First-principles data

amorphous In-Ga mixed oxide with a molar In-to-Ga ratio of 1:2, Ga atom (with a share of the trapped electrons; neighbours O at 1.84, 1.95 and 2.05 Å; nearest metal Ga at 2.63 Å; 1.49 Å from the defect) at an O vacancy (charge 0; the missing O was bonded to 3 Ga; nearest metals Ga at 1.5 Å, Ga at 1.5 Å, Ga at 2.4 Å, Ga at 3.0 Å and Ga at 3.0 Å) by r²SCAN (remark: not checked against measurements; a learned potential made the glass; with the core hole its sign may differ) => Ga 1s BE shift (initial state only) vs. mean Ga BE of the defect-free film 0.35 eV, initial-state gallium 1s core-electron binding energy minus that of the same atom without the defect 0.24 eV
Ga2O3 in the amorphous phase, Ga atom (bonded to 4 O; 1.75 Å from the defect) at an O vacancy (charge +2; the missing O was bonded to 3 Ga; nearest metals Ga at 1.8 Å, Ga at 2.1 Å, Ga at 2.4 Å, Ga at 2.8 Å and Ga at 3.3 Å) by r²SCAN (remark: not checked against measurements; a learned potential made the glass; the structure isn't a minimum in HSE06; includes a lasting rearrangement of the glass; without the cell's charged background, about 0.2 eV higher per unit of positive charge; with the core hole its sign may differ) => Ga 1s BE shift (initial state only) vs. mean Ga BE of the defect-free film 0.17 eV, initial-state gallium 1s core-electron binding energy minus that of the same atom without the defect 0.27 eV
amorphous In-Ga-Zn-O (In:Ga:Zn = 1:4:1), Ga atom (bonded to 5 O; 3.45 Å from the defect) at an O vacancy holding two H (charge 0; as two H on metals; the missing O was bonded to 1 In, 1 Ga and 1 Zn; nearest metals Ga at 1.7 Å, Zn at 2.1 Å, In at 2.3 Å, Ga at 3.3 Å and Ga at 3.7 Å) by r²SCAN (remark: not checked against measurements; a learned potential made the glass; with the core hole its sign may differ) => Ga 1s BE shift (initial state only) vs. mean Ga BE of the defect-free film -0.17 eV, initial-state gallium 1s core-electron binding energy minus that of the same atom without the defect 0.08 eV
amorphous Ga-Zn mixed oxide with a molar Ga-to-Zn ratio of 2:1, Ga atom (neighbours O at 1.84, 1.85 and 1.88 Å; H at 1.54 Å; nearest metal Zn at 3.11 Å; 1.54 Å from the defect) at interstitial H (charge -1; as H on metal; nearest metals Ga at 1.5 Å, Ga at 2.6 Å, Ga at 2.8 Å, Ga at 3.1 Å and Zn at 3.1 Å) by r²SCAN (remark: not checked against measurements; a learned potential made the glass; usually not the lowest form at this charge; includes a lasting rearrangement of the glass; without the cell's charged background, about 0.2 eV higher per unit of positive charge; with the core hole its sign may differ) => Ga 1s BE shift (initial state only) vs. mean Ga BE of the defect-free film -0.25 eV, initial-state gallium 1s core-electron binding energy minus that of the same atom without the defect -0.10 eV
amorphous In-Ga-Zn-O (In:Ga:Zn = 5:1:6), Ga atom (bonded to 4 O; 2.47 Å from the defect) at an O vacancy holding two H (charge +2; as one H on metal and a hydroxyl; the missing O was bonded to 4 Zn; nearest metals Zn at 1.9 Å, Zn at 1.9 Å, Zn at 2.0 Å, Zn at 2.0 Å and Ga at 3.6 Å) by r²SCAN (remark: not checked against measurements; a learned potential made the glass; without the cell's charged background, about 0.2 eV higher per unit of positive charge; with the core hole its sign may differ) => Ga 1s BE shift (initial state only) vs. mean Ga BE of the defect-free film -0.05 eV, initial-state gallium 1s core-electron binding energy minus that of the same atom without the defect 0.13 eV
amorphous Ga-Zn mixed oxide with a molar Ga-to-Zn ratio of 1:2, Ga atom (bonded to 4 O; 3.65 Å from the defect) at interstitial H (charge +1; as a hydroxyl; nearest metals Zn at 2.3 Å, Zn at 2.4 Å, Ga at 2.5 Å, Zn at 2.5 Å and Zn at 2.5 Å) by r²SCAN (remark: not checked against measurements; a learned potential made the glass; without the cell's charged background, about 0.2 eV higher per unit of positive charge; with the core hole its sign may differ) => Ga 1s BE shift (initial state only) vs. mean Ga BE of the defect-free film 0.25 eV, initial-state gallium 1s core-electron binding energy minus that of the same atom without the defect 0.21 eV
amorphous In-Ga-Zn-O (In:Ga:Zn = 1:2:1), Ga atom (bonded to 4 O; 3.55 Å from the defect) at interstitial H (charge -1; as a hydroxyl; nearest metals Ga at 2.4 Å, Zn at 2.6 Å, In at 3.0 Å, Ga at 3.1 Å and Ga at 3.5 Å) by r²SCAN (remark: not checked against measurements; a learned potential made the glass; it may ionize in a larger cell; metals trap two of the electrons, and in HSE06 such forms are almost never as stable as charge +1; without the cell's charged background, about 0.2 eV higher per unit of positive charge; with the core hole its sign may differ) => Ga 1s BE shift (initial state only) vs. mean Ga BE of the defect-free film -0.14 eV, initial-state gallium 1s core-electron binding energy minus that of the same atom without the defect 0.08 eV
amorphous Ga-Zn mixed oxide with a molar Ga-to-Zn ratio of 1:1, Ga atom (with a share of the trapped electrons; neighbours O at 1.84, 1.97 and 2.02 Å; nearest metal Zn at 2.33 Å; 2.67 Å from the defect) at interstitial H (charge -1; as a hydroxyl; nearest metals Zn at 2.4 Å, Zn at 2.4 Å, Zn at 2.5 Å, Zn at 2.6 Å and Ga at 2.7 Å) by r²SCAN (remark: not checked against measurements; a learned potential made the glass; metals trap two of the electrons; includes a lasting rearrangement of the glass; without the cell's charged background, about 0.2 eV higher per unit of positive charge; with the core hole its sign may differ) => Ga 1s BE shift (initial state only) vs. mean Ga BE of the defect-free film -0.32 eV, initial-state gallium 1s core-electron binding energy minus that of the same atom without the defect -0.14 eV
amorphous In-Ga mixed oxide with a molar In-to-Ga ratio of 1:1, Ga atom (with a share of the trapped electrons; neighbours O at 1.90, 1.93 and 1.93 Å; nearest metal Ga at 2.66 Å; 1.64 Å from the defect) at an O vacancy (charge 0; the missing O was bonded to 3 Ga; nearest metals Ga at 1.5 Å, Ga at 1.6 Å, Ga at 2.4 Å, In at 3.4 Å and Ga at 3.4 Å) by r²SCAN (remark: not checked against measurements; a learned potential made the glass; with the core hole its sign may differ) => Ga 1s BE shift (initial state only) vs. mean Ga BE of the defect-free film 0.13 eV, initial-state gallium 1s core-electron binding energy minus that of the same atom without the defect 0.06 eV
amorphous In-Ga-Zn oxide (In:Ga:Zn = 4:1:1), Ga atom (bonded to 4 O; 3.49 Å from the defect) at interstitial H (charge -1; as a hydroxyl; nearest metals Zn at 2.3 Å, In at 2.6 Å, In at 2.6 Å, Zn at 2.9 Å and In at 3.0 Å) by r²SCAN (remark: not checked against measurements; a learned potential made the glass; it may ionize in a larger cell; metals trap two of the electrons, and in HSE06 such forms are almost never as stable as charge +1; without the cell's charged background, about 0.2 eV higher per unit of positive charge; with the core hole its sign may differ) => Ga 1s BE shift (initial state only) vs. mean Ga BE of the defect-free film 0.19 eV, initial-state gallium 1s core-electron binding energy minus that of the same atom without the defect -0.01 eV
amorphous Ga-Zn mixed oxide with a molar Ga-to-Zn ratio of 5:1, Ga atom (bonded to 5 O; 2.05 Å from the defect) at an O vacancy (charge 0; the missing O was bonded to 3 Ga and 1 Zn; nearest metals Ga at 1.6 Å, Ga at 1.8 Å, Ga at 2.1 Å, Zn at 2.7 Å and Ga at 3.5 Å) by r²SCAN (remark: not checked against measurements; a learned potential made the glass; with the core hole its sign may differ) => Ga 1s BE shift (initial state only) vs. mean Ga BE of the defect-free film 0.37 eV, initial-state gallium 1s core-electron binding energy minus that of the same atom without the defect 0.30 eV
amorphous In-Ga mixed oxide with a molar In-to-Ga ratio of 3:1, Ga atom (bonded to 6 O; 3.65 Å from the defect) at interstitial H (charge -1; as H on metal; nearest metals Ga at 1.7 Å, In at 2.3 Å, Ga at 2.9 Å, Ga at 3.2 Å and In at 3.3 Å) by r²SCAN (remark: not checked against measurements; a learned potential made the glass; usually not the lowest form at this charge; without the cell's charged background, about 0.2 eV higher per unit of positive charge; with the core hole its sign may differ) => Ga 1s BE shift (initial state only) vs. mean Ga BE of the defect-free film -0.36 eV, initial-state gallium 1s core-electron binding energy minus that of the same atom without the defect -0.08 eV
amorphous In-Ga-Zn-O (In:Ga:Zn = 3:1:2), Ga atom (bonded to 4 O; 3.14 Å from the defect) at an O vacancy with one H 2.8 Å away (charge -1; as H on metal; the missing O was bonded to 2 In, 1 Ga and 1 Zn; the metals nearest to the vacant site are In at 1.5 Å, In at 2.1 Å, Zn at 2.2 Å, Ga at 2.2 Å and Ga at 3.4 Å) by r²SCAN (remark: not checked against measurements; a learned potential made the glass; metals trap two of the electrons, and in HSE06 such forms are almost never as stable as charge +1; without the cell's charged background, about 0.2 eV higher per unit of positive charge; with the core hole its sign may differ) => Ga 1s BE shift (initial state only) vs. mean Ga BE of the defect-free film -0.25 eV, initial-state gallium 1s core-electron binding energy minus that of the same atom without the defect 0.09 eV
amorphous In-Ga oxide (In:Ga = 1:5), Ga atom (bonded to 4 O; to 5 O without the defect; 1.87 Å from the defect) at an O vacancy (charge +2; the missing O was bonded to 3 Ga; nearest metals Ga at 1.9 Å, Ga at 2.2 Å, Ga at 2.8 Å, Ga at 3.0 Å and Ga at 3.3 Å) by r²SCAN (remark: not checked against measurements; a learned potential made the glass; includes a lasting rearrangement of the glass; without the cell's charged background, about 0.2 eV higher per unit of positive charge; with the core hole its sign may differ) => Ga 1s BE shift (initial state only) vs. mean Ga BE of the defect-free film -0.44 eV, initial-state gallium 1s core-electron binding energy minus that of the same atom without the defect -0.57 eV
amorphous In-Ga-Zn oxide (In:Ga:Zn = 1:1:2), Ga atom (bonded to 4 O; 3.73 Å from the defect) at an O vacancy with one H 3.7 Å away (charge -1; as H on metal; the missing O was bonded to 2 Ga and 1 Zn; the metals nearest to the vacant site are Zn at 1.4 Å, In at 1.9 Å, Zn at 2.3 Å, Ga at 3.0 Å and Zn at 3.3 Å) by r²SCAN (remark: not checked against measurements; a learned potential made the glass; metals trap two of the electrons, and in HSE06 such forms are almost never as stable as charge +1; without the cell's charged background, about 0.2 eV higher per unit of positive charge; with the core hole its sign may differ) => Ga 1s BE shift (initial state only) vs. mean Ga BE of the defect-free film 0.11 eV, initial-state gallium 1s core-electron binding energy minus that of the same atom without the defect -0.18 eV
amorphous In-Ga-Zn-O (In:Ga:Zn = 3:2:1), Ga atom (bonded to 5 O; 2.38 Å from the defect) at an O vacancy with two H 2.1 and 4.1 Å away (charge +2; as one H on metal and a hydroxyl; the missing O was bonded to 1 In and 2 Ga; the metals nearest to the vacant site are Ga at 2.4 Å, In at 2.5 Å, Ga at 2.6 Å, In at 3.2 Å and In at 3.3 Å) by r²SCAN (remark: not checked against measurements; a learned potential made the glass; without the cell's charged background, about 0.2 eV higher per unit of positive charge; with the core hole its sign may differ) => Ga 1s BE shift (initial state only) vs. mean Ga BE of the defect-free film 0.33 eV, initial-state gallium 1s core-electron binding energy minus that of the same atom without the defect 0.28 eV